Computed values

Crystal	Space group	experimental value	Method	Result
GdSbTe	P4/nmm	-	r2SCAN+rVV10	formation energy -1.31 eV/atom
FeRu₂Ti	Fm3̄m, cubic	-	GGA-PBE	density 9.12 g/cm³; energy above competing phases 110 meV/atom; cohesive energy 6.19 eV/atom; states at Fermi level 0.94 per eV per atom
F₄La₂Se	R3̄m, rhombohedral	-	r2SCAN+rVV10	formation energy -4.07 eV/atom
CaF₅Li₃	Cmcm, orthorhombic	-	r²SCAN	density 2.88 g/cm³; energy above competing phases 41 meV/atom; cohesive energy 4.73 eV/atom
Cl₂CuFRb	I4/mcm, tetragonal	-	r²SCAN	magnetic moment 0.00 μB/atom
Al₂Pt₂U	Cmme, orthorhombic	-	r²SCAN	formation energy -0.97 eV/atom
BFO	Cc, monoclinic	BiFeO3 (R3c): ordered moment = 3.75 μB (for Fe), saturation magnetisation = 0.0146 T (nanostructure, 300 K, weak ferromagnetism, nanocrystalline film, from hysteresis loop)	r²SCAN	largest atomic moment 3.63 μB; magnetisation 0.00 T; lead of parallel spins over the best other order -215 meV per magnetic atom
EuHfO₆Sb	P312, trigonal	-	PBEsol with Hubbard-I f levels	theoretical gap in the Hubbard-I limit, where it is zero or a 4f level sets it 3.2 eV
Fe₄LiSe₄	Cmm2, orthorhombic	-	r²SCAN	largest atomic moment 3.32 μB; magnetisation 0.00 T
AlLiNiTi	F4̄3m, cubic	-	GGA-PBE	magnetic moment 0.00 μB/atom
BaTlZn	P6₃/mmc, hexagonal	-	r²SCAN	volume 31.3 Å³/atom
PtSc₂	Pnma, orthorhombic	-	GGA-PBE	density 7.67 g/cm³; energy above competing phases -58 meV/atom; cohesive energy 5.57 eV/atom; states at Fermi level 1.05 per eV per atom